{"compound": "underdense amorphous InGaZnO4 of density 5.24 g/cm³", "system": "O atom (bonded to 1 In, 1 Ga and 1 Zn; 3.67 Å from the defect) at an O vacancy holding two H (charge +2; as one H on metal and a hydroxyl; the missing O was bonded to 1 In, 1 Ga and 1 Zn; nearest metals Ga at 1.6 Å, Zn at 2.0 Å, Zn at 3.0 Å, In at 3.0 Å and In at 3.6 Å)", "method": "r2SCAN", "remark": "such values missed their lab check; a learned potential made the glass", "quadrupole coupling C_Q of ¹⁷O [MHz]": 5.28, "field-gradient asymmetry η": 0.48}